DFT results

Compound & Space group & Case & Method & Remark & Result & measured \\
\hline
Ba2Bi2TiNb2O12 & Fmm2 & - & HSE & - & atomic volume 14.1 Å³/atom & - \\
LiCu2Sn & Pmmn & - & the bands' velocities (r2SCAN, with PBEsol's spin-orbit correction) & - & bare plasma frequency from the r2SCAN functional, after any correction for spin-orbit effects 6.69 eV & - \\
CaMg2Si4As6 & P312 & - & GGA-PBEsol & - & shear modulus 36 GPa; Young modulus 91 GPa & - \\
BaSr3In5Ga3Ge15 & R3 & (02-21) surface & r²SCAN & may be polar & E_surf 0.73 J/m2 & - \\
barium tetragermanate (BaGe4O9) & P321 & temperature: 300 & Boltzmann equation in r2SCAN & - & mode-averaged phonon linewidth normalized by frequency at 300 K with the r2SCAN meta-GGA 1.3 %; coherence fraction κC/(κP + κC) at 300 K from r2SCAN BTE calculations 14.60 % & - \\
BaY4Ge3Si2O17 & P-1 & - & HSE & - & total magnetic moment per atom 0.00 μB/atom & - \\
YTa3O9 & P21/m & - & r²SCAN & - & bulk elastic modulus 149 GPa & - \\
Li3Ag2F4 & P-3m1 & - & r²SCAN & - & total magnetic moment per atom 0.00 μB/atom & - \\
SrHgO2 & R-3m & - & r2SCAN+rVV10 & - & total magnetic moment per atom 0.00 μB/atom & - \\
Fe2RuTe3Se3 & Pmn21 & - & r2SCAN+rVV10 & - & bulk elastic modulus 118 GPa & - \\
Cs2Zn2As2Cl & I4/mmm & (116) facet & r²SCAN & - & E_surf 0.28 J/m2 & - \\
OsIrAlSi3 & Aea2 & (101) facet & r²SCAN & may be polar & E_surf 1.69 J/m2 & - \\
K8Bi3Ta5O24 & C2/m & - & G0W0@r2SCAN & - & electron complexity factor (G0W0) 1; smallest principal electron effective mass (G₀W₀) 0.45 mₑ; G0W0 electron effective mass along the heaviest direction 1.03 mₑ; assured electron complexity factor (G0W0) 1; assured electron density-of-states effective mass (G0W0) 0.58 mₑ & - \\
CaInSn & P63/mmc & - & GGA-PBEsol & - & ΔHf -0.48 eV atom⁻¹ & - \\
phosphonium bromide (PH4Br) & P4/nmm & (221) facet & r2SCAN+rVV10 & - & E_surf 0.32 J/m2 & - \\
B3O2F5 & P21 & - & r²SCAN & - & ε_inf 1.89; minimum optical phonon frequency at q = 0 25 cm-1; maximum phonon frequency ω_max at Γ (with NAC) 1495 cm-1 & - \\
ScZrSb2 & Pmma & - & r2SCAN+rVV10 & - & bulk elastic modulus 85 GPa & - \\
CsKSn2Sb2 & P3m1 & temperature: 300, bands: hse06, carriers: electrons, doping: 19 & r2SCAN's bands fitted to HSE06's (with spin-orbit coupling) & - & energy gap Eg of the band structure used, at the HSE06+SOC level 0.52 eV & - \\
La4MgPd & F-43m & - & GGA-PBEsol & - & ρ 6.26 g/cm^3; energy relative to the most stable decomposition products 17 meV/atom; DOS at the Fermi level 1.09 per eV per atom & - \\
Bi(PO3F)(IO3) & P21/c & - & r2SCAN+rVV10 & - & ΔHf -1.57 eV atom⁻¹ & - \\
NaLiTe6 & P3m1 & - & HSE & - & computed energy band gap 0.00 eV & - \\
SiSF8 & R3m & - & rev-vdW-DF2 & - & ρ 1.96 g/cm^3; energy relative to the most stable decomposition products 53 meV/atom & - \\
FePtO3 & R-3 & - & r2SCAN+U & the magnetic order is undecided & total magnetic moment per atom 0.80 μB/atom & - \\
β-vanadium(V) oxide & P21/m & - & r2SCAN+rVV10 & - & bulk elastic modulus 66 GPa & V2O5 (Pmmn): bulk modulus 50 GPa \\
Hf2Ti3GeO12 & Cmm2 & - & HSE & - & computed energy band gap 3.73 eV & - \\
Sn24O47 & Amm2 & no spin & r²SCAN & - & atomic volume 12.3 Å³/atom & - \\
Pt2Ga2O7 & C2/m & - & r²SCAN & - & bulk elastic modulus 78 GPa & - \\
tetragonal chalcocite (copper(I) sulfide) & - & temperature: 300 & r²SCAN & - & maximum directional lattice thermal conductivity at 300 K from the Boltzmann transport equation with r2SCAN 1.21 W/(m K); mean κ_lat at 300 K with no phonon–isotope scattering (r2SCAN phonon BTE) 1.11 W/(m K); 4-phonon to total scattering rate ratio for heat-carrying modes (phonon BTE, r2SCAN, 300 K) 16.9 %; cutoff MFP giving half of the total lattice thermal conductivity at 300 K by the BTE with the r2SCAN meta-GGA 12.2 nm; κ_lat along the a axis at 300 K from the phonon Boltzmann equation in r2SCAN 1.21 W/(m K); phonon thermal conductivity along b at 300 K from r²SCAN Boltzmann transport calculations 1.21 W/(m K) & Cu2S (phase not stated): thermal conductivity 0.00418 W/(cm K) (293.2 K) \\
DyHfN2I & P3m1 & - & DD-RSH-CAM & 4f levels left out & computed energy band gap 2.35 eV & - \\
K2PbUO6 & Fm-3m & temperature: 900, bands: hse06, carriers: electrons, doping: 19 & strained cells' stresses (r2SCAN) & - & longitudinal modulus M passed to AMSET 217 GPa & - \\
ZnAl2SiN4 & P-42m & - & r²SCAN & - & atomic volume 10.3 Å³/atom & - \\
Li2Cu2ScTe4 & P-3m1 & - & optB86b-vdW & - & atomic volume 23.0 Å³/atom & - \\